First-principles data

When Ba2Pd3AuBi4 in P-4m2 is calculated with r2SCAN+rVV10, the ρ is 10.2 g/cm3.

Experimentally, Sn2OF2 (C2/m) has a density of 5.11 g/cm³ (single crystal, measured density). We ran DFT (r2SCAN) on Sn₂OF₂ in P4₂/nmc, tetragonal and found that its ρ is 5.61 g/cm3.

When ScTi₅In₂ in Amm2, orthorhombic is calculated with DFT (r2SCAN), the ρ is 5.49 g/cm3.

When Cu₅Au₂Ga in I4/mmm, tetragonal is calculated with DFT (r2SCAN) (remark: elastically unstable), the ρ is 12.1 g/cm3.

When CrB-type LaGa is calculated with DFT (r2SCAN), the ρ is 6.18 g/cm3.

When BiPdF₆ in Fm-3m, cubic is calculated with DFT (r2SCAN), the ρ is 4.65 g/cm3.

We ran r2SCAN+rVV10 on La₃RuI₃ in P2₁/m, monoclinic and found that its ρ is 5.86 g/cm3.

When Sr₂Ca₆Mg in C2/m, monoclinic is calculated with DFT (r2SCAN), the ρ is 1.87 g/cm3.

When Zn₇Ga₄Al in P-3m1, trigonal is calculated with DFT (r2SCAN), the ρ is 6.81 g/cm3.

We ran r2SCAN+U on Mg₁₄TiVO₁₆ in P4/mmm, tetragonal and found that its ρ is 3.80 g/cm3.

When BaSF₆ in C2, monoclinic is calculated with DFT (r2SCAN) (remark: elastically unstable), the ρ is 3.90 g/cm3.

When La(SeO3)F in P21/m is calculated with DFT (r2SCAN) (remark: elastically unstable), the ρ is 4.05 g/cm3.